Task: estimate the PET-OMAD-S (machine-learned potential) result for ordered Ga0.875Al0.125As (Cm, no. 8).
Answer: atomic volume 22.7 Å^3/atom